First-principles data

- SnCl(NH2)⁻ + NH2 channel of dissociative attachment to SnCl(NH2)2 in the gas phase: CCSD(T)//ωB97X-D3(BJ) (remark: not checked against measurements) thermochemical reaction threshold ΔE(0 K) 0.31 eV
- gas-phase ion-pair formation e⁻ + AgMe → Ag⁺ + CH3⁻ + e⁻: ωB97M-V//ωB97X-D3(BJ) (remark: not checked against measurements) thermochemical reaction threshold ΔE(0 K) 9.08 eV